compound & space group & system & theory & remark & result \\
\hline
Ru(0001) slab, initially bare, with N surface coverage of 11.9 atoms per square nanometre & - & removal of one surface atom as Ru(g), 0.76 nm² slab cell & RPBE//r2SCAN+rVV10 & not checked against measurements; a rebuilt layer, which a real surface needn't reach; an upper bound & removal energy (at the easiest site found, with any ligands taken from the surface) 7.19 eV \\
wurtzite CoO(0001) with 5.7 bridging OH per nm² (a model of cobalt's native oxide) & - & reaction HfCl4 → HfCl3* + Cl* at a full inhibitor layer of acetic acid (bound by AcOH + OH* → C2H3O2* + H2O; 5.7 per nm²), less one molecule per cell,, 1.40 nm² cell & r2SCAN+rVV10 & not checked against measurements; from a constrained structure, not a true saddle & transition-state energy (relative to the separated reactants) -1.87 eV; activation barrier (from the adsorbed state) 0.28 eV; shift of the transition-state energy by the inhibitor (inhibited less uninhibited surface, each at its best site) 0.89 eV \\
amorphous ternary oxide containing indium and zinc in a mole ratio of 1 to 3 & - & O atom (bonded to 2 In and 1 Zn; to 2 In and 2 Zn without the defect; 2.44 Å from the defect) at an O vacancy holding two H (charge +2; as one H on metal and a hydroxyl; the missing O was bonded to 2 In and 2 Zn; nearest metals Zn at 1.8 Å, Zn at 2.3 Å, In at 2.5 Å, In at 2.6 Å and Zn at 2.8 Å) & HSE06 on r2SCAN geometries & such values missed their lab check; a learned potential made the glass & quadrupole coupling C_Q of ¹⁷O 4.91 MHz \\
H$_2$S/Nb(110), clean surface & - & coverage 0.81 per nm², reacted: split into S (on Nb) and 2 × H (on Nb), 2 S-H bonds opened & vdW-DF2 & the same calculation in r2SCAN+rVV10 missed its lab check; other products may be lower & reactive adsorption energy from the gas (negative if exothermic) -4.65 eV \\
amorphous In-Ga-Zn oxide (In:Ga:Zn = 2:3:1) & - & O atom (bonded to 2 In and 1 Ga; to 3 In and 1 Zn without the defect; 2.13 Å from the defect) at an O vacancy (charge +2; the missing O was bonded to 2 In, 1 Ga and 1 Zn; nearest metals Ga at 1.7 Å, Zn at 2.1 Å, In at 2.4 Å, In at 2.5 Å and In at 3.5 Å) & DFT (r2SCAN) & not checked against measurements; a learned potential made the glass; includes a lasting rearrangement of the glass; without the cell's charged background, about 0.2 eV higher per unit of positive charge; with the core hole its sign may differ & initial-state O 1s binding-energy shift (relative to its element's mean in the defect-free film) 0.35 eV; initial-state O 1s binding-energy shift (relative to the same atom without the defect) 0.56 eV \\
amorphous InGaZnO_x (In/Ga/Zn molar ratio 3/1/2) & - & Ga atom (bonded to 4 O; 2.62 Å from the defect) at an O vacancy (charge +2; the missing O was bonded to 1 In, 1 Ga and 2 Zn; nearest metals Zn at 2.0 Å, Zn at 2.3 Å, In at 2.6 Å, Ga at 2.6 Å and In at 3.3 Å) & LAK on r2SCAN geometries & such values missed their lab check; a learned potential made the glass & quadrupole coupling C_Q of ⁷¹Ga 12.3 MHz \\
InGaZnO$_4$ with an amorphous structure & - & O atom (bonded to 1 Ga and 2 Zn; 3.46 Å from the defect) at an O vacancy (charge +2; the missing O was bonded to 1 Ga and 2 Zn; nearest metals Zn at 2.3 Å, Zn at 3.0 Å, Ga at 3.4 Å, Zn at 3.5 Å and Ga at 3.6 Å) & LAK on r2SCAN geometries & such values missed their lab check; a learned potential made the glass; includes a lasting rearrangement of the glass & quadrupole coupling C_Q of ¹⁷O 3.82 MHz \\
short-circuited WN/wz-AlN/WN heterostructure (W-terminated electrodes, all layers (0001)-oriented) & - & idealized single-domain stack with sharp interfaces, film of 8 cation planes, its in-plane lattice imposed on WN (NiAs prototype) & TASK on r2SCAN+rVV10 geometries & not checked against measurements & out-of-plane electric field in the film (negative if it opposes the polarization) 4.4 MV/cm \\
Rh(C2H4)2Cp adsorbed on Rh(211) precovered with 15.7 H per nm² & - & slab cell with a surface area of 1.78 nm² & rev-vdW-DF2 & this method missed its lab check on clean surfaces & formation energy (against Rh(C2H4)2Cp(g)) -0.84 eV \\
the gas-phase reaction Al(iPr)3 → AlH(iPr)2 + propene & - & - & ωB97M(2)//PBE0-D3(BJ) & the same calculation in ωB97M-V missed its lab check & activation enthalpy at 298 K (one step) 120.3 kJ/mol \\
(001) face of bare monoclinic HfO$_2$ & - & ordered monolayer of the amine C8H19N (R-NH2 → RNH2*, R = octyl) & r2SCAN+rVV10 on rev-vdW-DF2 geometries & this kind of calculation missed its lab check; at one density or more, includes a rearrangement of the surface & packing density with the lowest energy per molecule (out of 2.53 and 3.79) 2.53 molecules/nm² \\
a-TiO$_2$ with an OH site density of 4.1 sites/nm² & - & reaction O-H* + HfCp(NMe2)3 → O-Hf(C5H5)(NMe2)2* + HNMe2 (HfCp(NMe2)3 = (cyclopentadienyl)tris(dimethylamido)hafnium), in-plane cell area 1.46 nm² & HSE06-D3(BJ)//r2SCAN+rVV10 & not checked against measurements; one patch of a glass that a learned potential made & reaction energy (from the separated reactants to the adsorbed products) -3.54 eV; reaction energy (from the separated reactants to the separated products) -2.03 eV; desorption energy of the gaseous product 1.51 eV \\
the gas-phase dissociation AlMe2Br → AlMeBr + CH3 & - & - & r2SCAN-D4//ωB97X-D3(BJ) & not checked against measurements & bond dissociation energy at 0 K 3.23 eV \\
the reaction Ta(NH)Br4* → TaBr4* + NH* on N-terminated ε-TaN(10-11) & - & - & RPBE//rev-vdW-DF2 & this method puts whole depositions too far uphill & reaction energy (each species adsorbed separately) -0.55 eV \\
ZrCu & P21/m & r2SCAN structure, axes a < b < c & LAK & the lattice has imaginary phonons at 295 K in one or more functionals & mean Fermi velocity 2.97 ×10⁵ m/s \\
aqueous Si–Si bond cleavage in Si(SiH$_3$)$_2$(OH)-SiH$_3$ (a cluster model of silicon) by H2O with the assistance of H$_3$PO$_4$ & - & 3 additional explicit water molecules, 1 M etchant, direct pathway without adduct formation & ωB97M-V/C-PCM//B3LYP-D4 & this method missed its lab check; a structure keeps a stray imaginary mode & Gibbs energy of the reactant complex relative to the separated reactants (25 °C) 17.1 kJ/mol \\